{"formula": "orthorhombic Ca3SiO", "sg": "Imma", "case": "neutral vacant silicon site, Si-rich limit", "xc": "r²SCAN", "formation energy [eV]": 3.06}
{"formula": "half-Heusler NiMgSb", "sg": "F-43m", "case": "neutral vacant magnesium site, Mg-rich limit", "xc": "r²SCAN", "formation energy [eV]": 2.04}
{"formula": "MgSnO3", "sg": "R3c", "case": "neutral Mg vacancy, Mg-rich", "xc": "r²SCAN", "formation energy [eV]": 9.84}
{"formula": "FeAl3Si2", "sg": "Pbcn", "case": "neutral Al vacancy, site 8d at 0.14 0.37 0.14, Al-rich", "xc": "r²SCAN", "formation energy [eV]": 1.17}